First-principles data

* Y4Cu3Zn (space group P4/mmm): HSE06 hybrid DFT calculated band gap Eg 0.00 eV
* Ag4CuZn5 (space group P4/mmm), (110) surface, 6.3 Å film: DFT (PBEsol) near-Fermi-level density of states (DOS, window half-width ≈ 0.2 eV) 0.355 states/eV per atom
* TiTa2Mo6 (space group P-31m), (11-20) surface, 7.7 Å film: DFT (PBEsol) workfunction 4.10 eV
* orthorhombic antiperovskite Ba3GeO (001), 7.4 Å thick film: MACE-MPA-0 (machine-learned potential) γ_surf 0.30 J m⁻²
* Ba5Zn6 (space group No. 187): PET-OMat-S (machine-learned potential) cell volume per atom 32.1 Å^3/atom
* Ag2HfCl6 (space group No. 162), 2D sheet, layer count 4: SevenNet-l3i5+D3(BJ) (machine-learned potential) cleavage energy Ecl 0.21 J m⁻²
* Bi4As3 (space group No. 166), Mg-for-Bi substitution (3-fold site), substitution level 1/16: DFT (PBEsol) (remark: doubtful) substitution energy -0.59 eV
* TaPt9Cu2 (space group No. 123), Nb-for-Ta substitution, substitution level 1/4: HSE06 hybrid DFT substitution energy 0.30 eV
* CaYS2 (110) (space group No. 123), 5.5 Å thick film: HSE06 hybrid DFT (remark: doubtful: it includes the strain energy of another functional's geometry) γ_surf 0.56 J m⁻²
* Sc2C3N6 (space group C2/m), neutral N vacancy (site 1 of 3), 33-atom cell, from the pure elements: WC (remark: doubtful: it includes the strain energy of another functional's geometry) E_form 2.72 eV
* Sc4Ir3Ag (space group No. 166), neutral antisite Ag on the Ir sublattice (14-fold site), 32-atom supercell: r2SCAN meta-GGA avg. 1NN radial relaxation around the defect (+ outward, − inward) 0.033 Å, maximum host-atom displacement 0.088 Å
* Ca4RhAu3 (space group No. 166): MACE-MPA-0 (machine-learned potential) isotropic shear modulus μ (Hill approximation) 21.83 GPa, polycrystalline Young's modulus (Hill) 57.16 GPa, C11 82.04 GPa, C12 35.54 GPa, C13 33.39 GPa, C33 81.00 GPa
* Ca3Zn2As4 (010) (space group No. 12), 8.2 Å thick film: HSE06 hybrid DFT calculated band gap Eg 0.30 eV
* Hf10In3Sb3 (space group No. 189), Ga-for-In substitution, substitution level 1/6: DFT (PBEsol) substitution energy -0.86 eV
* SrPdSb (space group I41md), (100) surface, 9.0 Å film: r2SCAN+SOC near-Fermi-level density of states (DOS, window half-width ≈ 0.2 eV) 0.596 states/eV per atom
* Au4Mg2SiGeS6Se2 (space group No. 8): SG4 (remark: doubtful: it relaxed to a cell whose proportions differ from the given one's by over 8%) cell volume per atom 21.4 Å^3/atom
* Sr2CaBN3 (110) (space group No. 123), 7.8 Å thick film: rev-vdW-DF2 (remark: doubtful: it includes the strain energy of another functional's geometry) γ_surf 0.65 J m⁻²
* TiSnPt2Se8 (space group P-1), Sb substituting for Pt, 1 in 4: MS-B86bl (remark: doubtful: it includes the strain energy of another functional's geometry) substitution energy 0.67 eV
* In4Al2NP5 (space group Pm): HISS calculated largest gap near EF 0.798 eV, calculated energy separation between the highest filled and lowest empty states 0.798 eV
* Mo3CrC4 (space group No. 44): DFT-LDA (remark: doubtful: it includes the strain energy of another functional's geometry) formation enthalpy -0.14 eV atom⁻¹
* TiNb10 (space group C2/m), (001) surface, 6.2 Å film: MACE-MPA-0 (machine-learned potential) γ_surf 2.41 J m⁻²
* InAlS3 (space group No. 12): optPBE-vdW cell volume per atom 24.2 Å^3/atom
* NaMg2AlSe4 (space group I-42m), (100) surface, 6.3 Å film: r2SCAN meta-GGA ionization potential (IP) 5.65 eV
* Ti10Ga6N (space group No. 162), Nb-for-Ti substitution (site 1 of 3), substitution level 1/20: DFT (PBEsol) near-Fermi-level density of states (DOS, window half-width ≈ 0.4 eV) 0.881 states/eV per atom